Calculated properties

crystal  symmetry  system  theory  remark  highest-frequency Γ mode without LO–TO splitting [cm^-1]
Fe7Co  Im-3m  -  HSE06 hybrid DFT  without LO-TO splitting  304
orthorhombic MgO4Ru  Pnc2, orthorhombic  -0.8% (001) biaxial strain  SevenNet-0 (machine-learned potential)  without LO-TO splitting  659
orthorhombic AgCo2Zr2  Immm, orthorhombic  +1.5% biaxial strain in (001), no Poisson relaxation  r2SCAN meta-GGA  without LO-TO splitting  292
cubic Mo4ScZr  F-43m, cubic  -  DFT (PBEsol)  without LO-TO splitting  327
hexagonal PdSbSr  P-6m2, hexagonal  +3% [1-100] uniaxial strain, lateral dimensions fixed  rev-vdW-DF2  without LO-TO splitting  171
rhombohedral ordered ZnS0.2Se0.6Te0.2  R3m, rhombohedral  -  DFT (PBEsol)  without LO-TO splitting  317
orthorhombic Ni2PdPtV2  Pmm2, orthorhombic  -1.5% (100) biaxial strain  r2SCAN meta-GGA  without LO-TO splitting  288
tetragonal Na2O4RbSb  I-42m, tetragonal  +2% (001) biaxial strain  DFT (PBEsol)  without LO-TO splitting  699